First-principles data

NbSn<sub>2</sub>S<sub>6</sub> in #162, sheet, 1 layer | HSE06+D3(BJ) | density of states N(E) averaged over approximately E<sub>F</sub> ± 0.2 eV 0.179 states/eV per atom
CrPd4 in I4/m, (001) surface, 3.9 Å film | r2SCAN+rVV10 (remark: not the ground state) | density of states N(E) averaged over approximately E<sub>F</sub> ± 0.2 eV 1.250 states/eV per atom | DOS spin polarization near E<sub>F</sub> 62.46 % | maximum spin magnetic moment on a single atom 3.603 μ_B
CaCoGa<sub>4</sub>(001) surface in #51, 6.8 Å film | SG4 | density of states N(E) averaged over approximately E<sub>F</sub> ± 0.2 eV 0.863 states/eV per atom
LaIrZn(11-20) surface in #187, 10.8 Å film | GAM | density of states N(E) averaged over approximately E<sub>F</sub> ± 0.2 eV 0.518 states/eV per atom
V<sub>5</sub>S<sub>4</sub>(101) surface in #87, 5.9 Å film | DFT-r2SCAN | density of states N(E) averaged over approximately E<sub>F</sub> ± 0.2 eV 0.609 states/eV per atom
Sc5HfZn6 in Cmmm, (010) surface, 7.0 Å film | WC | density of states N(E) averaged over approximately E<sub>F</sub> ± 0.2 eV 1.105 states/eV per atom
PuCoC<sub>2</sub>(010) surface in #38, 6.7 Å film | DFT-PBEsol (remark: doubtful) | density of states N(E) averaged over approximately E<sub>F</sub> ± 0.2 eV 1.906 states/eV per atom | DOS spin polarization near E<sub>F</sub> 90.03 % | maximum spin magnetic moment on a single atom 4.568 μ_B
Ti5NbAl6 in Immm, (001) surface, 11.9 Å film | rev-vdW-DF2 | density of states N(E) averaged over approximately E<sub>F</sub> ± 0.2 eV 0.810 states/eV per atom
HfVGa(100) surface in #129, 7.4 Å film | DFT-r2SCAN | density of states N(E) averaged over approximately E<sub>F</sub> ± 0.2 eV 1.042 states/eV per atom
V2ZnN in P63/mmc, (10-10) surface, 5.0 Å film | AM05 | density of states N(E) averaged over approximately E<sub>F</sub> ± 0.2 eV 0.900 states/eV per atom
Zr2Ni4InGa in P-3m1 | DFT-PBEsol | density of states N(E) averaged over approximately E<sub>F</sub> ± 0.2 eV 0.645 states/eV per atom | shear modulus (VRH average) 61.38 GPa | Young's modulus (Voigt–Reuss–Hill average) 163.3 GPa | elastic stiffness coefficient c<sub>11</sub> 254.1 GPa | elastic stiffness coefficient c<sub>12</sub> 127.5 GPa | elastic stiffness coefficient c<sub>13</sub> 109.8 GPa
CaLa<sub>2</sub>Ni<sub>2</sub> in #65 | MS-PBEl | density of states N(E) averaged over approximately E<sub>F</sub> ± 0.2 eV 0.876 states/eV per atom
CoCu<sub>2</sub>Al<sub>4</sub>(001) surface in #12, 8.0 Å film | DFT-HSE06 | density of states N(E) averaged over approximately E<sub>F</sub> ± 0.2 eV 0.316 states/eV per atom
Ca<sub>2</sub>Mg<sub>2</sub>Cu(11-20) surface in #166, 10.4 Å film | DFT-r2SCAN | density of states N(E) averaged over approximately E<sub>F</sub> ± 0.2 eV 0.710 states/eV per atom
MgTi<sub>5</sub>N<sub>6</sub>(010) surface in #12, 4.5 Å film | DFT-HSE06 (remark: doubtful) | density of states N(E) averaged over approximately E<sub>F</sub> ± 0.2 eV 0.204 states/eV per atom
V<sub>5</sub>Cr<sub>4</sub>Ni(101) surface in #123, 5.7 Å film | DFT-r2SCAN | density of states N(E) averaged over approximately E<sub>F</sub> ± 0.2 eV 0.987 states/eV per atom
HfNbTi<sub>2</sub>C<sub>4</sub>(010) surface in #8, 6.3 Å film | rev-vdW-DF2 | density of states N(E) averaged over approximately E<sub>F</sub> ± 0.2 eV 0.463 states/eV per atom
TaRu<sub>5</sub>Si<sub>4</sub>(110) surface in #123, 4.1 Å film | DFT-PBEsol | density of states N(E) averaged over approximately E<sub>F</sub> ± 0.2 eV 0.853 states/eV per atom
K<sub>2</sub>AlF<sub>6</sub>(10-10) surface in #164, 9.7 Å film | DFT-PBEsol (remark: doubtful: a missing or small moment may come from starting with too little spin, or none) | density of states N(E) averaged over approximately E<sub>F</sub> ± 0.2 eV 1.513 states/eV per atom
TiTe2 in P63mc, sheet, 2 layers | r2SCAN+D3(BJ)-ATM+SOC | density of states N(E) averaged over approximately E<sub>F</sub> ± 0.2 eV 0.433 states/eV per atom
Sn in Pa-3 | DFT-HSE06 | density of states N(E) averaged over approximately E<sub>F</sub> ± 0.2 eV 0.368 states/eV per atom
Cr2Rh5 in C2/c, (001) surface, 6.7 Å film | DFT-PBEsol | density of states N(E) averaged over approximately E<sub>F</sub> ± 0.2 eV 1.308 states/eV per atom | DOS spin polarization near E<sub>F</sub> 18.59 % | maximum spin magnetic moment on a single atom 2.197 μ_B
PdAu(100) surface in #51, 7.0 Å film | r2SCAN+SOC | density of states N(E) averaged over approximately E<sub>F</sub> ± 0.2 eV 0.814 states/eV per atom
Fe<sub>7</sub>Co<sub>2</sub>(10-10) surface in #164, 6.9 Å film | DFT-PBEsol (remark: doubtful) | density of states N(E) averaged over approximately E<sub>F</sub> ± 0.2 eV 0.806 states/eV per atom | DOS spin polarization near E<sub>F</sub> -31.87 %